Task: estimate the r2SCAN+rVV10 result for orthorhombic Cr₅V (Cmmm).
Answer: density of states within about 0.2 eV of the Fermi level 0.531 states/eV per atom

Q: What does HSE06 give for the (110) face of tetragonal AlFe₄Hf₅ (P4/mmm) (8.8 Å slab)?
A: The density of states within about 0.2 eV of the Fermi level is 0.341 states/eV per atom, the spin polarisation near the Fermi level is -5.18 % and the largest spin moment on one atom is 2.516 μB.

Task: estimate the r2SCAN result for the (110) face of tetragonal SnGa₈ (I4/mmm) (12.3 Å slab).
Answer: density of states within about 0.2 eV of the Fermi level 0.380 states/eV per atom

Q: What does LDA give for a two-dimensional crystal of monoclinic Sn₂TiS₂Se₄ (C2/m) (2-layer)?
A: The density of states within about 0.2 eV of the Fermi level is 0.211 states/eV per atom.

Q: What does PBEsol give for the (010) face of orthorhombic In₂Pd (Fddd) (12.3 Å slab)?
A: The density of states within about 0.2 eV of the Fermi level is 0.428 states/eV per atom.

Q: What does HSE06 give for Sc3SeS2 (Immm)?
A: The density of states within about 0.2 eV of the Fermi level is 0.435 states/eV per atom.

Task: estimate the r2SCAN result for the (112̄0) face of rhombohedral Ni₄Pt₂Co (R3m) (6.5 Å slab).
Answer: density of states within about 0.2 eV of the Fermi level 0.794 states/eV per atom, spin polarisation near the Fermi level -62.20 % and largest spin moment on one atom 2.160 μB

Q: What does HSE06 give for a thin film exposing the (001) face of Zn₃Hf₂ (t ≈ 8 Å, outermost Zn atoms replaced with In)?
A: The density of states within about 0.2 eV of the Fermi level is 0.382 states/eV per atom.

Q: What does HSE06 give for YbFe2Ge2 (I4/mmm)?
A: The density of states within about 0.2 eV of the Fermi level is 0.516 states/eV per atom and the spin polarisation near the Fermi level is -14.62 %.

Task: estimate the HSE06 result for a thin film exposing the (001) face of Al₁₂Cr (t ≈ 8 Å, outermost Al atoms replaced with Ga) (remark: doubtful).
Answer: density of states within about 0.2 eV of the Fermi level 0.334 states/eV per atom and largest spin moment on one atom 3.065 μB

Task: estimate the PBEsol result for the (110) face of tetragonal Ga₂ZnY₃ (P4/mmm) (7.4 Å slab) (remark: doubtful: the cell's symmetry or starting geometry may have kept it from a lower structure).
Answer: density of states within about 0.2 eV of the Fermi level 0.970 states/eV per atom

Task: estimate the vdW-DF-cx result for a (001) film of Mg2Sc2Zr (about 11 Å thick (on the ordered crystal's own axes), with Li for the outermost Mg).
Answer: density of states within about 0.2 eV of the Fermi level 0.952 states/eV per atom

Task: estimate the HISS result for a thin film exposing the (001) face of NiBaGe (slab thickness of about 8 Å, surface indexed in the ordered cell).
Answer: density of states within about 0.2 eV of the Fermi level 0.440 states/eV per atom

Task: estimate the LDA result for the (11-20) surface of V4AuAlC2 (P-6m2) (4.3 Å film).
Answer: density of states within about 0.2 eV of the Fermi level 0.611 states/eV per atom

Q: What does vdW-DF3-opt2 give for the (010) surface of SrMg5In6 (Cmmm) (21.2 Å film) (remark: doubtful)?
A: The density of states within about 0.2 eV of the Fermi level is 0.513 states/eV per atom.

Q: What does LDA give for cubic SnPo (F4̄3m)?
A: The density of states within about 0.2 eV of the Fermi level is 0.393 states/eV per atom and the mean Fermi velocity is 5.249 10⁵ m/s.